[r2SCAN+rVV10] CaF2(111)/hexagonal GaN(0001)A: work of separation = 1.26 J/m2, shortest interatomic distance across the interface = 1.97 angstrom, interface dipole barrier = 0.817 eV
[r2SCAN+rVV10] P63mc AlN(10-10) on P63mc CdSe(10-10): work of separation = 1.08 J/m2, shortest interatomic distance across the interface = 2.22 angstrom, interface dipole barrier = -0.675 eV
[r2SCAN+rVV10] cubic TaN(100)/BeO(10-10) (remark: this method failed a lab check: work of separation): work of separation = 0.993 J/m2
[r2SCAN+rVV10] R-3c Al2O3(0001) on P-3m1 Ge2Sb2Te5(0001): work of separation = 0.380 J/m2, shortest interatomic distance across the interface = 2.98 angstrom, interface dipole barrier = 0.774 eV
[r2SCAN+rVV10] SnS2(0001)/SeO2(100): work of separation = 0.151 J/m2, shortest interatomic distance across the interface = 2.89 angstrom, interface dipole barrier = 0.129 eV
[r2SCAN+rVV10] P-3m1 La2O3(0001) on R-3m RbHoS2(0001): work of separation = 0.259 J/m2, shortest interatomic distance across the interface = 3.20 angstrom, interface dipole barrier = 0.658 eV
[r2SCAN+rVV10] ferroelectric orthorhombic ZrO2(100)/BaTe(100): work of separation = 0.785 J/m2, shortest interatomic distance across the interface = 2.81 angstrom, interface dipole barrier = 0.972 eV
[r2SCAN+rVV10] Pt(100)/HgIn(01-12), coincidence cell 2: work of separation = 3.33 J/m2, shortest interatomic distance across the interface = 2.69 angstrom, work function difference (Pt minus HgIn) = 1.77 eV
[r2SCAN+rVV10] AlSb(110)/BaNb2O6(010): work of separation = 1.10 J/m2, shortest interatomic distance across the interface = 1.78 angstrom, interface dipole barrier = 1.09 eV
[r2SCAN+rVV10] NaBr(100)/SiB3(010): work of separation = 0.430 J/m2, shortest interatomic distance across the interface = 2.46 angstrom, interface dipole barrier = -0.853 eV
[r2SCAN+rVV10] tetragonal ZrO2(100)/SnO(001): work of separation = 0.433 J/m2, shortest interatomic distance across the interface = 3.24 angstrom, interface dipole barrier = 0.0669 eV
[r2SCAN+rVV10] BaSnO3(100)/Sr2Ta2O7(010), coincidence cell 2: work of separation = 1.26 J/m2, shortest interatomic distance across the interface = 2.11 angstrom, interface dipole barrier = 0.495 eV
[r2SCAN+rVV10] Mo(110) on N-ended Ta2N(11−21) (ε-Fe2N structure): work of separation = 3.78 J/m2, adhesion work (no more than twice the surface energy of the metal) = 3.78 J/m2, equilibrium contact angle = 83.0 °, vertical distance across the interface = 1.47 angstrom
[r2SCAN+rVV10] Mg(0001)/LaCd(111): work of separation = 1.45 J/m2, shortest interatomic distance across the interface = 2.91 angstrom, work function difference (Mg minus LaCd) = 0.329 eV
[r2SCAN+rVV10] SrCl2(110)/ZnAl2S4(100), coincidence cell 2: work of separation = 0.354 J/m2, shortest interatomic distance across the interface = 2.23 angstrom, interface dipole barrier = -1.34 eV
[r2SCAN+rVV10] P63/mmc MoTe2(0001) on Fm-3m ZrO2(111): work of separation = 0.497 J/m2, shortest interatomic distance across the interface = 3.43 angstrom, interface dipole barrier = -0.495 eV